Calculated properties

ZrTi3Pd4In2Sb2 (C2) | MACE-MPA-0+D3(BJ) (machine-learned potential) | V/N: 19.6 Å3/atom